Calculated properties

HSE06 on r2SCAN geometries predicts that an O atom (bonded to 3 Ga; 3.30 Å from the defect) at an O vacancy (charge +2; the missing O was bonded to 3 Ga; nearest metals Ga at 1.8 Å, Ga at 2.0 Å, Ga at 2.4 Å, Ga at 3.2 Å and Ga at 3.2 Å) in amorphous gallium zinc oxide with an atomic Ga:Zn ratio of 5:1 (remark: such values missed their lab check; a learned potential made the glass) has an oxygen-17 quadrupolar coupling C_Q of 5.90 MHz.
r2SCAN on HSE06 geometries predicts that a substitutional sodium impurity at the magnesium site neighboring a substitutional nitrogen impurity at the oxygen site in MgO (No. 225) (charge -1, spin 1/2, about C4v symmetry, nucleus: O with 6 Mg at 2.09 to 2.14 Å, 2.94 Å from the atom with the most spin, mean of 4 alike) has a ¹⁷O quadrupole coupling constant of -0.13 MHz and a Voronoi spin population of the atom of 0.018 electrons.
LDA predicts that antipolar orthorhombic (Pbca) HfO2 with Al on 6.25% of the cation sites and Nb on 6.25% of the cation sites (clamped to the polar phase's (001) plane at -2% biaxial strain, in its own lowest orientation, one quasi-random Hf28Al2Nb2O64 cell) (remark: not checked against measurements) has an energy relative to the polar orthorhombic Pca2_1 film of -23.3 meV per formula unit.
r2SCAN on HSE06 geometries predicts that Tc on Ga's site in zinc-blende GaP (F-43m) (charge -1, spin 1/2, about C3v symmetry, nucleus: Ga with 4 P at 2.37 Å, 3.81 Å from the atom with the most spin, mean of 6 alike) has a Voronoi spin population of the atom of 0.005 electrons.
DD-PBE0 on HSE06 geometries gives a substitutional nitrogen impurity at the oxygen site neighboring a substitutional lithium impurity at the gallium site in β-Ga2O3 (charge 0, spin 1/2, on the O site with 3 Ga at a mean 1.91 Å and the Ga site with 6 O at a mean 2.00 Å, about C1 symmetry, nucleus: Li with 5 O at 1.94 to 2.22 Å, part of the defect, 2.98 Å from the atom with the most spin) an a_iso(⁷Li) of -0.13 MHz, a ⁷Li dipolar hyperfine coupling T (A∥ = a_iso + 2T) of 1.10 MHz, an e²qQ/h for ⁷Li of -0.16 MHz and a Voronoi spin population of the atom of 0.004 electrons.
HSE06-D3(BJ)//r2SCAN+rVV10 gives the reaction BaH* + F* + SiH4(g) → BaH2* + SiH3F(g) at a top Ba atom (originally bonded to 7 F) on (111) facet of BaF2 (A = 1.48 nm² per surface cell) (remark: not checked against measurements) a ΔE of ligand uptake of 1.30 eV.
r²SCAN gives W at the Σ11 (332)[1-10] symmetric tilt grain boundary of fcc Cu (Cu substitutional site, 3.3 Å off the boundary plane, 1 solute/1.20 nm²) (remark: this method missed its lab check) a segregation energy relative to a substitutional site in bulk Cu (negative = favorable segregation) of -0.15 eV.
rev-vdW-DF2 gives N2 adsorbed on Si-terminated NbSi2(10-12) precovered with 5.9 N per nm² (1.53 nm² cell) (remark: the surface itself rearranges; the layer rearranges into a lower form than its reference) a shortest adsorbate-to-substrate N–Si bond distance of 1.75 Å, a shortest adsorbate-to-substrate N–Nb bond distance of 2.19 Å and a d(N–N) in the adsorbate of 1.40 Å.
optB88-vdW//rev-vdW-DF2 gives the reaction Ru(PhEt)* + O* → Ru* + cyclo[C(CH2CH3)CH(O)CHCHCHCH]* on Ru(10-11) (PhEt: ethylbenzene) (remark: the same calculation in rev-vdW-DF2 missed its lab check; the saddle is only one stage's, and another may be higher; DFT didn't follow the whole path) an energy barrier measured from the isolated adsorbed reactants of 2.48 eV.
r²SCAN predicts that an O atom (bonded to 2 Ga and 1 Zn; 3.31 Å from the defect) at an O vacancy (charge 0; the missing O was bonded to 1 Ga and 3 Zn; nearest metals Ga at 1.6 Å, Zn at 1.7 Å, Zn at 2.6 Å, Zn at 2.8 Å and Ga at 3.2 Å) in amorphous gallium zinc oxide with an atomic Ga:Zn ratio of 1:5 (remark: such values missed their lab check; a learned potential made the glass; the sign means little, as η is near 1) has an oxygen-17 quadrupolar coupling C_Q of -4.97 MHz and a quadrupolar asymmetry of 0.92.
ωB97X-D3(BJ) gives the gas-phase reaction Ru(C2H5)(C5H5)(CO)2 + CH3SH → Ru(C2H5)(CH3S)(CO)2 + C5H6 an entropy change of the reaction at 298 K and 1 bar of 15.3 J/(mol K) and a zero-point vibrational energy contribution to the heat of reaction of 2.2 kJ mol⁻¹.
LAK ΔSCF on r2SCAN geometries gives a Ga atom (neighbours O at 1.81, 1.89, 2.10 and 2.14 Å; H at 1.60 Å; nearest metal Ga at 2.96 Å; 1.6 Å from the defect) at interstitial H (charge -1; as H on metal; nearest metals Ga at 1.6 Å, Zn at 1.8 Å, Ga at 2.9 Å, Ga at 3.2 Å and Zn at 3.2 Å) in amorphous gallium zinc oxide with an atomic Ga:Zn ratio of 2:1 (remark: not checked against measurements; a learned potential made the glass; usually not the lowest form at this charge; without the cell's charged background, about 0.2 eV higher per unit of positive charge) a Ga 2p chemical shift in binding energy, referenced to the average of all Ga sites in the defect-free film of -0.34 eV.
PBEsol on HSE06 geometries predicts that a substitutional germanium impurity at the aluminum site neighboring a substitutional germanium impurity at the aluminum site in alpha-Al2O3 (No. 167) (charge -1, spin 1/2, about C1 symmetry, nucleus: Ge with 6 O at 1.90 to 2.14 Å, part of the defect and with the most spin) (remark: this charge is never the stable one; the isotropic part lacks core polarization) has a ⁷³Ge Fermi contact hyperfine interaction of -1373 MHz and a b(⁷³Ge) (hyperfine tensor with A∥ = a + 2b) of -2.25 MHz.
r2SCAN+rVV10//rev-vdW-DF2 predicts that solid C2F6Te2 (SMILES FC(F)(F)[Te][Te]C(F)(F)F) (crystal of discrete molecules packed in P21/c, 4 f.u. in the primitive cell) (remark: the same calculation in rev-vdW-DF2 missed its lab check on differences between like compounds; melting and decomposition are ignored) has a log₁₀(P_sat/Pa) at -75 °C of -3.5, a log₁₀(P_sat/Pa) at -25 °C of 0.4, a log₁₀(P_sat/Pa) at 25 °C of 2.9 and a T_sub at a vapor pressure of 1 Torr of 280 K.
r2SCAN on r2SCAN+rVV10 geometries predicts that an isolated slab with 6 metal-atom layers built from bulk antipolar Pbca Hf0.5Zr0.5O2 in the (001) orientation (hkl in the 10.0 × 5.2 × 5.1 Å setting, alternating-plane Hf/Zr ordering, unpassivated, 2 Gd-substituted Hf sites and 1 O vacancy per 53 Å² cell, dopants in the second cation layer) (remark: not checked against measurements; includes a lasting rearrangement of the host) has a solution energy E_sol referenced to C-type Gd2O3 and monoclinic HfO2 of -0.334 eV per Gd and an E_vac offset change vs. undoped film (dopant-side face − far face) of 1.13 eV.
transition-state theory on r2SCAN+rVV10 gives H/Al(100) (single adatom) (remark: this method missed its lab check on barriers) a single-path hopping rate in the most favorable direction at 25 °C of 1.4e+09 s⁻¹, a single-path hopping rate in the most favorable direction at 100 °C of 1e+10 s⁻¹, a single-path hopping rate in the most favorable direction at 250 °C of 1.1e+11 s⁻¹ and a single-path hopping rate in the most favorable direction at 400 °C of 4.2e+11 s⁻¹.